{"compound": "Ta2N", "space_group": "P-3m1", "system": "free-standing 1.02 nm diameter [0001] nanowire, 30 atoms per repeat, as Ta20N10", "method": "PBEsol + non-self-consistent spin-orbit coupling on rescaled r2SCAN geometries", "remark": "functionals differ widely on its moments; run without spin, though it may be magnetic", "density of states at the Fermi level [states/(eV atom)]": 0.965}
{"compound": "a-Al3V", "system": "rapid quench from the liquid, moments initialised ferromagnetically", "method": "LDA on PBEsol geometries", "remark": "a learned potential made the glass", "density of states at the Fermi level [states/(eV atom)]": 0.59, "energy above the I4/mmm crystal [eV/atom]": 0.240}
{"compound": "W (tungsten)", "space_group": "#229", "system": "random substitution of tungsten by sulfur, defect-to-lattice-site ratio 6.0:100", "method": "LDA on PBEsol geometries", "remark": "not fully relaxed", "density of states at the Fermi level [states/(eV atom)]": 0.48}
{"compound": "Ir", "space_group": "Fm-3m", "system": "randomly placed Mg atoms on Ir sites, 2.9 per 100 lattice sites", "method": "LDA on PBEsol geometries", "density of states at the Fermi level [states/(eV atom)]": 0.88}
{"compound": "Re (rhenium)", "space_group": "#194", "system": "unsupported (10-10) film with a thickness of 1.91 nm, made, slab of 16 atomic layers cleaved to leave Re 0.80 Å above the underlying plane on each face", "method": "PBEsol on rescaled r2SCAN geometries", "density of states at the Fermi level [states/(eV atom)]": 0.804}
{"compound": "Co (cobalt)", "space_group": "#194", "system": "unsupported (0001) film with a thickness of 0.79 nm, made, slab of 4 atomic layers, ordered O adlayer (9.6 atoms/nm²) on the top surface", "method": "r2SCAN on rescaled PBEsol geometries", "density of states at the Fermi level (per atom of the conductor) [states/(eV atom)]": 0.611}
{"compound": "NiAl (nickel monoaluminide)", "space_group": "#221", "system": "random substitution of nickel by fluorine, defect-to-lattice-site ratio 11.8:100, corresponding to 24% of the nickel positions", "method": "PBEsol", "remark": "the lattice partly rebuilt itself on relaxing", "density of states at the Fermi level [states/(eV atom)]": 0.32}
{"compound": "OsSi (osmium monosilicide)", "space_group": "#221", "system": "unsupported (100) film with a thickness of 1.03 nm, made, 7-layer slab, Si-terminated on both sides", "method": "PBEsol on rescaled r2SCAN geometries", "remark": "functionals differ widely on its moments", "density of states at the Fermi level [states/(eV atom)]": 0.699}
{"compound": "a-Ru72Mo18N10", "system": "quenched from the melt", "method": "r2SCAN on PBEsol geometries", "remark": "a learned potential made the glass", "density of states at the Fermi level [states/(eV atom)]": 0.80}
{"compound": "OsAl", "space_group": "#221", "system": "unsupported (110) film with a thickness of 0.64 nm, made, thickness of 3 atomic planes", "method": "PBEsol on rescaled r2SCAN geometries", "density of states at the Fermi level [states/(eV atom)]": 1.10}
{"compound": "PtAl2 (platinum dialuminide)", "space_group": "#225", "system": "isolated [110] nanowire with a diameter of 1.14 nm, made, 25-atom Al16Pt9 repeat unit", "method": "RPBE on rescaled r2SCAN geometries", "density of states at the Fermi level [states/(eV atom)]": 0.628}
{"compound": "Mo3Si (trimolybdenum silicide)", "space_group": "#223", "system": "isolated [111] nanowire with a diameter of 0.59 nm, made, 16-atom Mo12Si4 repeat unit", "method": "r2SCAN", "remark": "magnetic here, unlike the bulk, perhaps spuriously; functionals differ widely on its moments", "density of states at the Fermi level (broadened, with the Fermi level inside its gap) [states/(eV atom)]": 0.0188}
{"compound": "Cu (copper)", "space_group": "#225", "system": "random substitution of copper by silver, defect-to-lattice-site ratio 5.8:100", "method": "r2SCAN on PBEsol geometries", "density of states at the Fermi level [states/(eV atom)]": 0.29}
{"compound": "CuAl2 (copper dialuminide)", "space_group": "#140", "system": "unsupported (100) film with a thickness of 1.1 nm, made, atomic layers: 11, termination: Al on both faces, as-cut spacing to next Al layer: 1.09 Å, adsorbate: ordered H on top face, coverage: 3.5 atoms/nm²", "method": "PBEsol on rescaled r2SCAN geometries", "remark": "partly reconstructed from the ideal cut", "density of states at the Fermi level (per atom of the conductor) [states/(eV atom)]": 0.364}
{"compound": "Rh (rhodium)", "space_group": "#225", "system": "random substitution of rhodium by tantalum, defect-to-lattice-site ratio 12.0:100", "method": "PBEsol", "density of states at the Fermi level [states/(eV atom)]": 1.1}
{"compound": "a-Sc2Al", "system": "quenched from the melt", "method": "LDA on PBEsol geometries", "remark": "a learned potential made the glass", "density of states at the Fermi level [states/(eV atom)]": 1.2, "energy above the P63/mmc crystal [eV/atom]": 0.164}